First-principles data

MACE-MPA-0 (machine-learned potential) gives NbAs2 [I4/mmm] a formation energy of -0.37 eV per atom.
PBE gives Co10Ni12AlC6 [Fm-3m] a volume of 9.5 Å³ per atom.
AM05 gives Cu2SnS3 [Cc] (-1% biaxial strain in the (001) plane) a calculated band gap of 0.00 eV.
HSE06@PBE gives a freestanding sheet of MoSSe (remark: doubtful) an electron affinity of 4.06 eV.
WC gives ordered Ge0.25Sn0.75O2 [Immm] (remark: doubtful: the gap is so narrow that the bands may be inverted) a mean electron effective mass of 0.14 electron masses.
PBE gives Pb4SeS3 [Pm-3m] (-1.2% biaxial strain in the (001) plane) (remark: without LO-TO splitting) a highest zone-center phonon frequency of 112 cm⁻¹.
PBEsol gives ordered NaO3I0.5Br0.5 [Cm] a calculated smallest direct gap of 3.979 eV.
PBEsol gives WMo5 [P2/m] (-1.5% uniaxial deformation along [100]) (remark: doubtful) an energy relative to the unstrained cell of 3.378 meV/atom.